Relaxed structures from a DFT study of an O vacancy near the interface of amorphous Al2O3 on monolayer MoS2

They can include metastable forms and reference structures, such as a clean host or a free molecule. Learned potentials proposed many of the starting structures, and made any amorphous part.

A periodic cell (Al60H8Mo16O93S32), relaxed in r2SCAN+rVV10:
209
Lattice="12.6898 0 0 0 10.9897 0 0 0 19.6064" pbc="T T T"
S 3.64 1.591 1.519
S 6.812 1.589 1.525
S 9.978 1.588 1.534
S 2.042 4.331 1.55
S 5.222 4.33 1.525
S 8.394 4.333 1.528
S 11.573 4.333 1.526
S 0.463 7.077 1.505
S 3.648 7.07 1.513
S 6.811 7.077 1.531
S 9.972 7.087 1.527
S 2.064 9.822 1.523
S 5.232 9.825 1.521
S 8.394 9.829 1.529
S 11.534 9.829 1.538
S 0.438 1.604 1.598
Mo 2.058 0.674 3.079
Mo 5.224 0.671 3.078
Mo 8.39 0.67 3.088
Mo 11.554 0.664 3.103
Mo 0.46 3.439 3.122
Mo 3.638 3.417 3.09
Mo 6.808 3.417 3.088
Mo 9.984 3.426 3.087
Mo 2.054 6.173 3.073
Mo 5.224 6.157 3.085
Mo 8.396 6.162 3.086
Mo 11.569 6.17 3.072
Mo 0.449 8.907 3.062
Mo 3.652 8.898 3.072
Mo 6.814 8.913 3.086
Mo 9.973 8.915 3.097
S 3.642 1.577 4.631
S 6.803 1.585 4.646
S 9.975 1.593 4.646
S 5.222 4.328 4.65
S 8.395 4.331 4.65
S 11.558 4.364 4.641
S 0.465 7.086 4.63
S 3.639 7.077 4.64
S 6.808 7.079 4.645
S 9.986 7.08 4.641
S 2.044 9.803 4.587
S 5.222 9.829 4.638
S 11.571 9.819 4.649
S 0.465 1.584 4.657
S 2.06 4.359 4.653
S 8.39 9.831 4.655
H 1.989 10.597 6.54
H 8.315 7 6.777
H 9.2 2.31 7.212
H 3.265 2.342 7.261
O 2.289 2.635 7.292
O 11.308 3.606 7.414
O 2.311 10.888 7.407
O 8.506 6.91 7.722
O 10.54 9.157 7.662
O 12.365 0.661 7.833
O 4.736 2.042 7.757
O 11.649 6.591 7.758
O 9.517 1.736 7.918
O 0.746 8.916 7.86
O 6.642 4.563 8.014
O 3.837 4.783 8.106
O 1.064 5.359 8.111
Al 1.39 1.305 8.151
Al 10.218 7.565 8.192
Al 11.989 9.898 8.216
Al 11.357 2.107 8.262
Al 11.992 4.917 8.276
Al 0.772 7.164 8.302
O 2.724 7.583 8.296
Al 5.24 3.614 8.394
O 4.555 9.896 8.431
Al 2.168 4.027 8.461
Al 2.529 9.383 8.457
Al 7.113 6.083 8.613
O 5.604 7.137 8.585
Al 5.16 0.617 8.684
Al 3.939 6.414 8.756
O 6.825 1.092 9.122
O 0.536 2.784 9.073
Al 8.53 1.455 9.379
Al 5.536 8.733 9.371
O 2.364 1.114 9.625
O 10.091 7.21 9.9
O 10.983 2.02 10.03
O 0.247 7.347 10.014
O 12.01 9.931 10.002
O 9.386 0.125 10.159
O 5.232 3.399 10.189
O 2.587 3.746 10.158
O 6.906 9.373 10.226
O 2.179 9.663 10.224
O 7.589 6.219 10.319
O 4.857 0.559 10.498
O 3.676 6.175 10.516
Al 1.535 2.359 10.614
O 8.003 2.623 10.624
Al 11.695 3.55 10.666
Al 11.273 0.35 10.821
Al 11.535 6.47 10.769
Al 3.118 0.175 10.943
Al 6.19 1.946 10.857
O 4.675 8.572 10.9
Al 0.589 8.901 10.905
Al 3.956 4.454 11.093
Al 8.247 10.16 11.055
Al 8.913 7.193 11.325
O 0.269 0.876 11.373
Al 3.425 7.576 11.631
Al 5.634 9.977 11.745
O 0.427 3.265 11.795
Al 6.807 5.652 11.787
O 9.169 8.888 11.822
O 7.062 0.213 11.985
O 10.487 3.695 12.009
O 2.61 1.698 12.135
Al 8.807 3.179 12.057
O 10.25 6.35 12.146
O 1.77 7.971 12.141
O 12.563 5.737 12.233
O 5.291 4.987 12.278
O 12.063 8.459 12.309
O 3.906 10.37 12.418
O 10.666 10.874 12.492
O 5.868 2.311 12.624
O 2.849 4.41 12.63
O 7.681 4.364 12.694
O 7.717 6.843 12.74
Al 0.761 1.555 12.91
Al 10.553 9.149 13.009
Al 0.983 4.448 13.067
Al 10.919 5.035 13.125
Al 0.472 7.209 13.13
O 8.829 1.853 13.189
O 6.206 9.061 13.194
O 4.01 7.155 13.318
Al 7.084 1.286 13.616
Al 3.197 2.736 13.601
Al 10.316 1.084 13.704
Al 6.07 3.853 13.687
O 1.416 0.062 13.812
Al 3.153 10.856 13.871
Al 3.37 5.622 14.009
O 11.995 1.591 14.066
O 1.459 2.889 14.114
Al 8.078 5.785 14.116
O 1.541 5.905 14.13
Al 4.907 8.424 14.168
O 12.162 4.388 14.296
O 9.614 4.872 14.329
O 4.321 3.917 14.478
O 9.461 8.688 14.457
O 3.739 1.331 14.656
O 12.091 7.185 14.654
O 6.879 2.66 14.82
O 6.529 5.296 14.813
Al 7.482 9.179 14.753
O 6.949 10.946 14.8
O 3.653 9.524 14.935
O 11.707 9.788 14.912
Al 0.257 10.981 15.112
O 9.769 0.471 15.21
Al 12.58 2.869 15.373
O 6.022 8.279 15.505
Al 0.054 5.681 15.656
O 8.435 6.63 15.73
O 3.626 5.901 15.812
Al 10.106 7.169 15.767
Al 9.902 4.389 16.045
Al 12.531 8.41 15.986
Al 10.031 9.838 16.017
O 10.794 2.86 16.218
Al 4.414 4.369 16.245
O 1.136 9.667 16.226
O 0.495 1.335 16.257
Al 4.079 1.475 16.409
O 11.003 5.716 16.399
O 8.247 9.662 16.426
O 0.671 4.151 16.465
Al 2.877 9.563 16.514
Al 7.068 0.059 16.644
Al 7.02 2.794 16.588
Al 7.08 5.553 16.604
O 0.961 7.04 16.612
Al 9.849 1.435 16.679
O 3.347 3.049 16.815
O 8.329 4.179 16.788
O 10.889 8.386 16.768
O 5.736 1.357 16.881
O 8.161 1.48 17.143
O 5.9 4.125 17.052
Al 2.633 6.652 17.116
O 3.008 0.238 17.202
Al 5.566 8.118 17.197
O 3.634 8.177 17.329
O 10.58 0.039 17.472
Al 1.959 3.856 17.616
Al 1.354 0.815 17.681
O 6.307 6.687 17.691
O 5.947 9.83 17.69
H 11.342 10.901 18.067
O 2.607 5.324 18.21
H 5.441 10.27 18.383
O 1.511 2.393 18.554
O 0.356 10.859 18.721
H 0.53 9.948 18.959
H 1.028 2.39 19.401

A periodic cell (Al60H8Mo16O93S32), relaxed in r2SCAN+rVV10:
209
Lattice="12.6898 0 0 0 10.9897 0 0 0 19.6064" pbc="T T T"
S 0.711 7.366 1.493
S 3.862 1.904 1.566
S 7.029 1.886 1.609
S 10.181 1.883 1.624
S 2.236 4.627 1.614
S 5.443 4.635 1.589
S 8.612 4.625 1.633
S 3.856 7.374 1.586
S 7.032 7.384 1.602
S 10.178 7.379 1.624
S 2.219 10.135 1.62
S 5.436 10.133 1.589
S 8.607 10.122 1.62
S 0.625 1.908 1.699
S 11.753 4.68 1.696
S 11.732 10.127 1.656
Mo 5.426 0.978 3.146
Mo 3.857 3.718 3.146
Mo 2.246 6.481 3.147
Mo 3.851 9.207 3.133
Mo 2.293 1.032 3.155
Mo 8.606 0.964 3.182
Mo 11.743 0.975 3.206
Mo 0.684 3.74 3.215
Mo 7.01 3.715 3.171
Mo 10.145 3.669 3.214
Mo 8.58 6.449 3.175
Mo 5.446 6.465 3.153
Mo 11.878 6.605 3.181
Mo 0.623 9.091 3.158
Mo 7.01 9.21 3.164
Mo 10.168 9.201 3.199
S 2.225 10.117 4.631
S 0.671 1.88 4.734
S 3.867 1.901 4.709
S 6.999 1.88 4.725
S 5.424 4.636 4.716
S 8.574 4.629 4.744
S 2.296 4.655 4.715
S 11.789 4.742 4.729
S 3.853 7.39 4.697
S 7.01 7.387 4.728
S 10.165 7.377 4.744
S 5.412 10.136 4.702
S 8.582 10.119 4.745
S 11.775 10.113 4.749
S 10.175 1.859 4.766
S 0.748 7.375 4.824
H 2.056 10.788 6.577
H 8.278 7.1 6.829
H 8.816 1.585 6.935
Al 12.062 4.979 7.109
H 3.076 2.304 7.369
O 2.11 2.65 7.423
O 11.254 3.552 7.461
O 2.176 10.964 7.531
O 11.602 6.583 7.629
O 12.217 0.661 7.844
O 9.283 1.533 7.775
O 4.604 2.064 7.804
O 1.014 5.34 7.794
O 8.489 6.899 7.759
O 10.475 9.119 7.812
O 0.696 8.896 7.883
O 6.635 4.541 8.033
O 3.876 4.851 8.008
Al 11.022 1.995 8.093
Al 0.7 7.127 8.245
Al 10.189 7.493 8.235
Al 11.946 9.88 8.21
Al 1.175 1.342 8.291
Al 2.239 4.187 8.296
O 2.673 7.564 8.326
Al 5.226 3.613 8.368
Al 2.467 9.385 8.418
O 4.485 9.895 8.387
Al 5.098 0.613 8.643
Al 7.094 6.067 8.604
O 5.608 7.156 8.554
Al 3.963 6.455 8.726
O 6.764 1.041 9.089
Al 5.481 8.749 9.326
Al 8.504 1.327 9.388
O 0.288 2.701 9.396
O 2.208 1.157 9.722
O 10.556 1.808 9.825
O 2.574 3.918 10.013
O 10.116 7.052 9.95
O 0.212 7.272 9.972
O 12.011 9.895 10.036
O 5.205 3.418 10.185
O 2.125 9.686 10.198
O 9.221 10.866 10.158
O 7.534 6.14 10.33
O 6.82 9.297 10.262
O 4.777 0.588 10.453
O 3.726 6.167 10.492
O 7.94 2.489 10.63
Al 1.681 2.576 10.622
Al 10.93 0.089 10.807
Al 6.131 1.911 10.828
Al 11.782 2.668 10.805
O 4.574 8.585 10.83
Al 0.618 8.837 10.828
Al 3.079 0.176 10.926
Al 3.966 4.459 11.076
Al 11.521 6.799 11.059
Al 8.141 9.985 11.16
Al 8.847 7.031 11.353
O 12.297 1.061 11.504
Al 3.403 7.552 11.597
O 10.532 3.552 11.836
Al 6.746 5.541 11.796
Al 5.562 9.886 11.761
O 0.494 3.204 11.861
O 9.111 8.707 11.859
O 6.991 0.095 12.029
Al 8.803 3.077 12.017
O 2.498 1.634 12.103
O 1.731 7.954 12.095
O 12.547 5.666 12.186
O 10.192 6.25 12.235
O 11.958 8.251 12.204
O 5.22 4.938 12.351
O 3.854 10.341 12.379
O 10.46 10.662 12.537
O 5.804 2.223 12.609
O 2.855 4.248 12.561
O 7.639 4.238 12.632
O 7.662 6.708 12.759
Al 0.666 1.526 12.89
Al 10.92 4.859 13.049
Al 1.001 4.377 13.105
Al 0.556 7.073 13.141
Al 10.497 8.976 13.11
O 8.815 1.758 13.158
O 3.986 7.101 13.232
O 6.143 8.944 13.184
Al 7.045 1.173 13.604
Al 3.16 2.628 13.629
Al 10.259 0.943 13.716
Al 6.001 3.719 13.73
O 1.31 10.951 13.673
Al 3.059 10.72 13.838
Al 3.502 5.494 13.913
O 1.64 5.815 14.033
O 11.925 1.495 14.091
O 1.425 2.791 14.147
Al 8.064 5.6 14.085
O 9.582 4.626 14.249
Al 4.867 8.297 14.182
O 12.162 4.313 14.278
O 4.25 3.807 14.518
O 9.394 8.5 14.51
O 3.676 1.18 14.61
O 12.196 7.099 14.618
O 6.841 2.519 14.807
O 6.507 5.15 14.773
Al 7.434 9.065 14.767
O 11.626 9.664 14.815
O 6.938 10.825 14.8
O 3.595 9.4 14.892
Al 0.202 10.855 15.048
O 9.711 0.37 15.233
Al 12.524 2.746 15.394
O 5.988 8.186 15.514
Al 12.65 5.573 15.685
O 3.731 5.933 15.662
O 8.378 6.42 15.722
Al 9.959 7.101 15.848
Al 9.813 4.269 16.004
Al 12.514 8.278 15.967
O 1.114 9.514 16.044
Al 9.997 9.754 16.049
O 0.464 1.188 16.23
O 10.748 2.765 16.23
O 10.91 5.635 16.325
Al 4.038 1.322 16.362
Al 4.211 4.341 16.421
O 8.22 9.527 16.438
O 0.585 4.047 16.491
Al 2.825 9.451 16.488
Al 6.934 2.651 16.585
Al 6.979 5.383 16.573
O 0.939 6.874 16.634
Al 9.799 1.34 16.708
O 3.24 2.837 16.738
O 10.878 8.289 16.749
Al 7.029 10.918 16.663
O 5.687 1.209 16.847
O 8.249 4.024 16.761
O 5.793 3.982 17.005
Al 2.663 6.562 16.96
O 2.954 0.105 17.16
O 8.105 1.353 17.155
Al 5.526 7.998 17.208
O 3.595 8.078 17.296
O 10.567 10.922 17.456
Al 1.91 3.664 17.567
Al 1.322 0.707 17.682
O 6.232 6.536 17.651
O 5.924 9.694 17.716
O 2.908 5.062 17.83
H 11.321 10.752 18.059
H 5.538 10.081 18.514
O 0.337 10.586 18.529
O 1.452 2.273 18.559
H 0.507 10.21 19.396
H 1.049 2.27 19.467

A periodic cell (Al60H8Mo16O93S32, charge +1, net moment 1 μB), relaxed in r2SCAN+rVV10:
209
Lattice="12.6898 0 0 0 10.9897 0 0 0 19.6064" pbc="T T T"
S 3.691 1.802 1.543
S 6.861 1.801 1.542
S 5.275 4.548 1.539
S 8.444 4.551 1.539
S 11.62 4.553 1.537
S 0.515 7.303 1.531
S 3.699 7.283 1.536
S 10.015 7.308 1.547
S 5.287 10.038 1.545
S 0.477 1.802 1.632
S 10.025 1.801 1.552
S 2.089 4.545 1.551
S 6.86 7.297 1.552
S 2.109 10.038 1.565
S 8.441 10.04 1.558
S 11.579 10.035 1.578
Mo 2.109 0.893 3.107
Mo 5.275 0.883 3.095
Mo 8.438 0.888 3.104
Mo 11.587 0.869 3.128
Mo 3.686 3.635 3.096
Mo 6.861 3.634 3.097
Mo 10.03 3.646 3.098
Mo 0.505 3.656 3.128
Mo 2.1 6.383 3.091
Mo 5.278 6.371 3.102
Mo 8.441 6.374 3.101
Mo 11.616 6.391 3.08
Mo 0.49 9.116 3.104
Mo 3.711 9.108 3.093
Mo 6.86 9.124 3.113
Mo 10.016 9.124 3.126
S 3.694 1.804 4.645
S 11.607 4.592 4.633
S 2.106 10.023 4.613
S 0.506 1.798 4.667
S 6.854 1.804 4.655
S 10.022 1.82 4.652
S 5.276 4.54 4.652
S 8.445 4.546 4.657
S 2.11 4.564 4.655
S 0.512 7.286 4.65
S 3.69 7.286 4.654
S 6.86 7.287 4.665
S 10.03 7.284 4.66
S 5.274 10.045 4.657
S 11.61 10.029 4.682
S 8.435 10.05 4.676
H 2.35 10.72 6.529
H 8.564 6.942 6.862
H 8.89 0.846 6.961
H 4.089 2.066 7.12
O 11.541 3.374 7.149
O 1.97 2.699 7.387
O 2.397 10.921 7.491
O 9.32 1.282 7.702
O 4.879 2.048 7.696
O 8.687 6.81 7.817
O 12.279 0.65 7.925
Al 10.983 1.958 7.903
O 1.325 5.372 7.922
O 11.781 6.282 7.946
O 0.823 8.875 7.928
Al 1.315 1.259 8.048
O 6.893 4.508 8.01
Al 12.374 4.576 8.036
O 4.123 4.822 7.954
O 10.669 8.934 7.958
Al 2.508 4.111 8.172
Al 0.85 7.084 8.32
O 2.852 7.589 8.349
Al 12.066 9.841 8.33
Al 5.469 3.662 8.385
Al 10.389 7.298 8.361
Al 2.601 9.363 8.446
O 4.648 9.881 8.382
Al 7.251 6.045 8.629
O 5.744 7.105 8.577
Al 5.294 0.549 8.672
Al 4.086 6.42 8.724
O 6.886 1.133 9.138
Al 5.585 8.705 9.328
Al 8.676 1.547 9.429
O 10.373 2.355 9.545
O 0.017 3.599 9.566
O 1.773 1.288 9.75
O 2.738 3.846 9.927
O 0.378 7.319 10.043
O 10.237 6.894 10.091
O 6.921 9.382 10.134
O 12.149 9.902 10.149
O 5.346 3.487 10.159
O 2.238 9.792 10.178
O 9.388 0.103 10.32
O 4.663 0.84 10.297
O 7.624 6.12 10.369
Al 1.482 2.852 10.534
O 3.808 6.144 10.48
O 7.957 2.569 10.727
Al 11.535 2.93 10.783
Al 3.014 0.39 10.869
Al 6.184 1.95 10.857
O 4.703 8.563 10.857
Al 0.795 8.87 10.898
Al 11.011 10.887 11.05
Al 4.026 4.434 11.073
Al 11.69 6.86 11.132
Al 8.169 10.097 11.076
Al 8.9 7.032 11.392
O 11.98 1.288 11.461
Al 3.532 7.511 11.617
O 9.104 8.759 11.732
Al 6.793 5.527 11.822
Al 5.582 9.87 11.831
O 0.414 3.243 11.928
O 10.43 3.834 11.891
O 6.957 0.13 11.973
O 2.437 1.708 12.071
Al 8.808 3.118 12.136
O 1.888 7.992 12.135
O 12.129 8.313 12.238
O 12.58 5.728 12.255
O 3.911 10.486 12.285
O 5.255 4.93 12.351
O 2.865 4.274 12.533
O 10.306 6.637 12.527
O 5.824 2.238 12.632
O 7.635 4.254 12.744
O 10.607 10.454 12.736
Al 0.606 1.606 12.843
O 7.714 6.709 12.775
Al 10.43 8.67 13.041
O 8.893 1.692 13.15
Al 1.002 4.42 13.155
Al 10.93 5.043 13.166
Al 0.672 7.147 13.216
O 6.201 8.952 13.207
O 4.099 7.088 13.255
Al 7.078 1.188 13.621
Al 3.136 2.658 13.609
O 1.295 10.98 13.598
Al 10.311 0.847 13.785
Al 6.015 3.739 13.764
Al 3.075 10.746 13.762
Al 3.544 5.504 13.931
O 1.712 5.855 14.038
O 11.942 1.528 14.112
O 1.421 2.852 14.162
Al 8.047 5.653 14.168
Al 4.95 8.292 14.224
O 12.173 4.409 14.343
O 9.581 4.716 14.31
O 4.255 3.821 14.515
O 9.419 8.479 14.545
O 3.65 1.204 14.585
O 12.299 7.205 14.68
O 6.894 2.544 14.817
O 6.485 5.191 14.826
Al 7.539 9.086 14.844
O 3.673 9.443 14.829
O 7.018 10.836 14.81
Al 0.297 10.909 15.077
O 11.679 9.793 15.158
O 9.732 0.433 15.335
Al 12.551 2.8 15.421
O 6.065 8.222 15.559
O 3.76 5.96 15.682
Al 12.652 5.655 15.777
O 8.347 6.473 15.805
Al 9.915 7.18 15.974
O 1.247 9.539 16.017
Al 9.835 4.324 16.054
Al 12.547 8.378 16.066
O 0.55 1.254 16.237
Al 10.099 9.85 16.198
Al 4.063 1.365 16.327
O 10.783 2.83 16.283
Al 4.226 4.373 16.449
O 10.905 5.712 16.37
Al 2.938 9.495 16.45
O 0.601 4.106 16.537
O 8.294 9.566 16.499
Al 6.954 2.679 16.602
Al 6.977 5.409 16.635
O 3.256 2.868 16.741
O 0.967 6.925 16.727
Al 7.078 10.956 16.687
O 5.711 1.233 16.81
Al 9.817 1.422 16.786
O 8.265 4.061 16.791
O 10.884 8.313 16.878
O 5.806 3.997 17.035
Al 2.702 6.603 16.986
O 3.033 0.135 17.164
O 8.113 1.403 17.212
Al 5.578 8.035 17.249
O 3.664 8.119 17.287
O 10.547 0.04 17.623
Al 1.938 3.701 17.588
Al 1.403 0.738 17.678
O 6.233 6.558 17.718
O 5.977 9.738 17.741
O 2.949 5.094 17.851
H 11.367 10.885 18.141
H 5.542 10.146 18.502
O 0.378 10.629 18.507
O 1.514 2.295 18.58
H 0.597 10.17 19.322
H 1.026 2.282 19.439

A periodic cell (Al60H8Mo16O93S32, charge +1, net moment 1 μB), relaxed in r2SCAN+rVV10:
209
Lattice="12.6898 0 0 0 10.9897 0 0 0 19.6064" pbc="T T T"
S 3.848 1.873 1.581
S 7.025 1.882 1.609
S 10.18 1.892 1.642
S 2.25 4.61 1.606
S 5.444 4.614 1.594
S 8.618 4.617 1.626
S 0.665 7.372 1.588
S 3.858 7.352 1.576
S 7.028 7.366 1.606
S 10.178 7.381 1.617
S 2.261 10.114 1.595
S 5.447 10.119 1.584
S 8.6 10.125 1.615
S 11.722 10.12 1.643
S 0.629 1.881 1.695
S 11.775 4.627 1.664
Mo 5.428 0.958 3.147
Mo 3.85 3.698 3.146
Mo 5.434 6.445 3.149
Mo 2.264 6.457 3.14
Mo 0.646 9.194 3.147
Mo 3.87 9.183 3.128
Mo 11.743 0.944 3.201
Mo 2.272 0.963 3.151
Mo 8.591 0.961 3.178
Mo 0.701 3.719 3.207
Mo 7.02 3.71 3.171
Mo 10.171 3.711 3.215
Mo 8.602 6.449 3.17
Mo 11.778 6.499 3.169
Mo 7.015 9.204 3.159
Mo 10.167 9.201 3.189
S 2.269 10.09 4.646
S 0.676 1.854 4.728
S 3.849 1.868 4.694
S 6.997 1.876 4.725
S 10.174 1.87 4.74
S 2.303 4.642 4.714
S 5.425 4.618 4.709
S 8.583 4.63 4.748
S 11.808 4.69 4.739
S 0.697 7.383 4.708
S 3.852 7.367 4.697
S 7.008 7.371 4.713
S 10.174 7.378 4.728
S 5.424 10.117 4.702
S 8.579 10.118 4.738
S 11.77 10.098 4.74
H 2.007 10.787 6.59
H 8.257 7.114 6.842
H 8.797 1.628 6.949
Al 12.053 4.968 7.167
H 3.069 2.305 7.371
O 2.101 2.654 7.414
O 11.238 3.532 7.431
O 2.163 10.97 7.532
O 11.593 6.581 7.623
O 12.211 0.658 7.833
O 9.28 1.529 7.775
O 4.596 2.069 7.788
O 1.013 5.343 7.787
O 8.484 6.901 7.763
O 10.479 9.113 7.781
O 0.694 8.892 7.858
O 6.629 4.547 8.019
O 3.873 4.855 7.999
Al 11.019 1.988 8.107
Al 10.184 7.498 8.245
Al 11.944 9.876 8.211
Al 1.164 1.349 8.296
Al 2.242 4.187 8.294
Al 0.707 7.133 8.259
O 2.666 7.563 8.321
Al 5.225 3.613 8.369
Al 2.469 9.389 8.423
O 4.473 9.898 8.377
O 5.604 7.16 8.546
Al 5.089 0.62 8.641
Al 7.086 6.067 8.613
Al 3.961 6.456 8.729
O 6.756 1.048 9.076
Al 5.475 8.754 9.32
Al 8.495 1.325 9.39
O 0.272 2.706 9.388
O 2.204 1.167 9.716
O 10.548 1.807 9.83
O 2.567 3.921 10.008
O 10.113 7.057 9.953
O 0.205 7.278 9.97
O 12.002 9.892 10.029
O 5.198 3.417 10.18
O 2.111 9.694 10.191
O 9.215 10.862 10.152
O 7.527 6.142 10.335
O 6.814 9.302 10.253
O 4.769 0.589 10.446
O 3.722 6.166 10.49
O 7.933 2.489 10.63
Al 1.673 2.581 10.623
Al 10.923 0.086 10.81
Al 6.127 1.908 10.833
Al 11.772 2.667 10.813
O 4.563 8.589 10.817
Al 0.611 8.842 10.837
Al 3.069 0.182 10.925
Al 3.962 4.459 11.076
Al 11.517 6.803 11.066
Al 8.132 9.986 11.158
Al 8.84 7.034 11.361
O 12.297 1.058 11.498
Al 3.4 7.554 11.594
O 10.523 3.554 11.836
Al 6.739 5.546 11.803
Al 5.551 9.892 11.753
O 0.486 3.206 11.857
O 9.104 8.711 11.861
O 6.98 0.105 12.016
Al 8.794 3.078 12.018
O 2.49 1.634 12.098
O 1.728 7.956 12.091
O 12.544 5.67 12.183
O 10.187 6.254 12.238
O 11.956 8.257 12.201
O 5.212 4.941 12.352
O 3.844 10.342 12.371
O 10.457 10.664 12.537
O 5.794 2.225 12.61
O 2.85 4.244 12.557
O 7.631 4.24 12.634
O 7.656 6.711 12.765
Al 0.662 1.524 12.888
Al 0.997 4.378 13.104
Al 10.913 4.862 13.05
Al 0.558 7.073 13.141
Al 10.494 8.979 13.113
O 8.808 1.757 13.157
O 3.984 7.103 13.226
O 6.137 8.951 13.172
Al 7.038 1.174 13.601
Al 3.156 2.628 13.625
Al 10.252 0.945 13.716
Al 5.999 3.719 13.731
O 1.305 10.95 13.673
Al 3.054 10.719 13.833
Al 3.503 5.494 13.905
O 1.641 5.816 14.029
O 11.92 1.495 14.089
O 1.421 2.791 14.143
Al 8.059 5.6 14.09
Al 4.867 8.299 14.172
O 12.158 4.316 14.276
O 9.576 4.628 14.25
O 4.248 3.806 14.515
O 9.391 8.501 14.512
O 3.673 1.178 14.604
O 12.195 7.101 14.615
O 6.836 2.518 14.809
O 6.502 5.149 14.778
Al 7.435 9.063 14.763
O 11.624 9.662 14.813
O 6.938 10.823 14.795
O 3.59 9.398 14.885
Al 0.194 10.86 15.045
O 9.711 0.37 15.235
Al 12.518 2.751 15.388
O 5.99 8.178 15.501
Al 12.645 5.577 15.682
O 3.732 5.932 15.657
O 8.376 6.42 15.726
Al 9.955 7.103 15.848
Al 9.809 4.273 16.004
Al 12.51 8.283 15.96
O 1.106 9.524 16.059
Al 9.991 9.754 16.05
O 0.457 1.193 16.228
O 10.746 2.768 16.23
O 10.907 5.638 16.326
Al 4.041 1.324 16.352
Al 4.217 4.34 16.407
O 8.216 9.527 16.44
O 0.58 4.051 16.487
Al 2.824 9.45 16.478
Al 6.934 2.654 16.585
Al 6.978 5.387 16.577
O 0.937 6.879 16.633
Al 9.796 1.344 16.705
O 3.243 2.839 16.731
Al 7.03 10.92 16.655
O 5.686 1.21 16.85
O 8.248 4.027 16.767
O 10.876 8.292 16.752
Al 2.662 6.562 16.948
O 5.793 3.985 17.012
O 2.96 0.104 17.158
O 8.104 1.355 17.157
Al 5.526 7.997 17.194
O 3.592 8.08 17.294
Al 1.912 3.67 17.548
O 10.561 10.925 17.463
Al 1.33 0.712 17.666
O 6.235 6.543 17.659
O 5.919 9.697 17.701
O 2.901 5.069 17.832
H 11.312 10.758 18.066
H 5.46 10.118 18.438
O 1.469 2.279 18.551
O 0.343 10.63 18.565
H 1.033 2.277 19.436
H 0.598 10.152 19.356
